DFT results

BaRuGa3 in Pm-3m, (110)-oriented surface
functional: r2SCAN
surface energy: 1.0 J/m2